Compound & Space group & System & Functional & Remark & Surface energy γ [J m⁻²] \\
\hline
V7Fe9Sb8 & F-43m & (100) surface & DFT (r2SCAN) & - & 1.46 \\
(20-21)-oriented Ti4GeB2N2 surface & P-6m2 & - & DFT (r2SCAN) & - & 2.08 \\
(017)-oriented TcMoNb2B6 surface & Amm2 & - & DFT (r2SCAN) & - & 2.35 \\
(100)-oriented zinc-blende InSb surface & - & - & DFT (r2SCAN) & - & 0.57 \\
CaSi4(CN2)3N4 & P2 & (001) surface & DFT (r2SCAN) & - & 0.51 \\
(10-10)-oriented AlScTeO6 surface & P312 & - & DFT (r2SCAN) & - & 1.51 \\
(010)-oriented Mg3LaSb5Se6S6 surface & Cm & - & DFT (r2SCAN) & - & 0.47 \\
(11-1)-oriented Pt8Y8O27 surface & Cm & - & DFT (r2SCAN) & may be polar & 1.69 \\
(001)-oriented Ta2CoLi3O8 surface & C2/m & spin-paired calculation & r2SCAN+rVV10 & - & 0.60 \\
(113)-oriented Sn6Hg surface & Cmcm & - & r2SCAN+rVV10 & - & 0.65 \\
(130)-oriented BeI2 surface & Ibam & - & r2SCAN+rVV10 & - & 0.12 \\
(10-11)-oriented Sn4Zn2Li3 surface & P63/mmc & - & DFT (r2SCAN) & perhaps lowered by a distortion & 0.42 \\
(10-10)-oriented IrRe surface & P-6m2 & - & DFT (r2SCAN) & - & 3.32 \\
(0001)-oriented Bi8PbSb4As3 surface & R3m & - & r2SCAN+rVV10 & - & 0.35 \\
(011)-oriented CTe2 surface & Cmce & - & r2SCAN+rVV10 & - & 0.17 \\
HfVN3 & P63/mmc & (10-11) surface & DFT (r2SCAN) & - & 0.98 \\
CaLaAgSeS2 & Imm2 & (103) surface & DFT (r2SCAN) & - & 0.40 \\
(110)-oriented InLa3O6 surface & Cmc21 & - & DFT (r2SCAN) & - & 0.80 \\
(011)-oriented AlKO2 surface & Pna21 & - & r2SCAN+rVV10 & - & 1.33 \\
Cs2Hf2Ge3Ta2O16 & Cmm2 & (110) surface & DFT (r2SCAN) & - & 1.02 \\
(110)-oriented WPb2O5 surface & C2/m & - & r2SCAN+U & - & 0.31 \\
(11-20)-oriented RuAs surface & P63/mmc & - & DFT (r2SCAN) & perhaps lowered by a distortion & 1.01 \\
(100)-oriented CdBi2O4 surface & P42/mbc & - & DFT (r2SCAN) & - & 0.52 \\
TiSi15C16 & P3m1 & (01-11) surface & DFT (r2SCAN) & may be polar & 3.30 \\
(10-17)-oriented ScAgO2 surface & R-3m & - & DFT (r2SCAN) & - & 0.59 \\
(112)-oriented In4As3Te surface & I-42m & - & r2SCAN+rVV10 & - & 0.42 \\
(111)-oriented Ta3NpB4O16 surface & C222 & - & DFT (r2SCAN) & - & 0.78 \\
VB4 & Immm & (010) surface & DFT (r2SCAN) & - & 2.75 \\
KV4O10F & Cmc21 & (100) surface & DFT (r2SCAN) & - & 0.20 \\
(021)-oriented V7SbO20 surface & P1 & - & r2SCAN+rVV10 & may be polar & 0.58 \\
(111)-oriented Ga2CuNb surface & P4/mmm & - & DFT (r2SCAN) & - & 1.63 \\
CuB4As3S2 & I-4m2 & (101) surface & DFT (r2SCAN) & may be polar & 1.05 \\